{"compound": "tetragonal TaSiP", "space_group": "P4/nmm", "system": "(1 0 0)-oriented surface, 10.2-Å-thick slab", "method": "DFT-LDA", "work function [eV]": 4.8}
{"compound": "CoPt2Ni2Si4", "space_group": "P3m1", "system": "(11-20) surface, 7.8 Å film", "method": "vdW-DF2", "work function [eV]": 5.0}
{"compound": "MoRh3Al2", "space_group": "P4/mmm", "system": "(110) surface, 4.0 Å film", "method": "DFT (r2SCAN)", "work function [eV]": 4.7}
{"compound": "Mn2FeCo", "system": "film, in (11-20) orientation,, thickness ≈ 7 Å, Ni substituted for the outermost Mn", "method": "hybrid DFT (HSE06)", "remark": "doubtful", "work function [eV]": 3.9}
{"compound": "TiTaSi", "system": "(100) film, about 11 Å thick (on the ordered crystal's own axes), with Zr for the outermost Ti", "method": "hybrid DFT (HSE06)", "work function [eV]": 3.9}
{"compound": "Co2Pt6Ni", "space_group": "Fmmm", "system": "(010) surface, 11.2 Å film", "method": "DFT (PBEsol)", "work function [eV]": 5.5}
{"compound": "monoclinic SbTeSe", "space_group": "C2/m", "system": "(1 0 0)-oriented surface, 12.5-Å-thick slab", "method": "HSE12s", "work function [eV]": 5.7}
{"compound": "CaC6", "space_group": "R-3m", "system": "(10-10) surface, 5.0 Å film", "method": "v2-sregTM", "remark": "doubtful", "work function [eV]": 3.4}
{"compound": "SrCa2Mg2Ga2", "space_group": "R-3m", "system": "(11-20) surface, 7.3 Å film", "method": "hybrid DFT (HSE06)", "work function [eV]": 3.2}
{"compound": "HfRhSi", "system": "film, in (100) orientation,, thickness ≈ 13 Å, Ti substituted for the outermost Hf", "method": "DFT (PBEsol)", "work function [eV]": 3.3}
{"compound": "SbGaSe2Te", "system": "Se-site Br (Br(Se)) (2-fold site) in a sheet, substituted fraction x = 1/8", "method": "DFT (PBEsol)", "remark": "doubtful", "work function [eV]": 5.1}
{"compound": "Zr5AlPb2", "space_group": "I4/mcm", "system": "(101) surface, 9.9 Å film", "method": "DFT (PBEsol)", "work function [eV]": 3.7}
{"compound": "Ni3Bi2Te2", "system": "film, in (001) orientation,, approximately 12 Å thick, indexed in the ordered unit cell, with P on the outermost Bi sites", "method": "DFT (r2SCAN)", "work function [eV]": 4.8}
{"compound": "tetragonal LaZr8", "space_group": "I4/mmm", "system": "(0 0 1)-oriented surface, 9.0-Å-thick slab", "method": "DFT (r2SCAN)", "work function [eV]": 3.6}
{"compound": "tetragonal MgHf2Ni2", "space_group": "P4/mbm", "system": "(1 0 0)-oriented surface, 7.2-Å-thick slab", "method": "rMS-RPBEl", "work function [eV]": 3.8}
{"compound": "hexagonal PdNi5", "space_group": "P-6m2", "system": "(11-20)-oriented surface, 5.1-Å-thick slab", "method": "hybrid DFT (HSE06)", "work function [eV]": 4.2}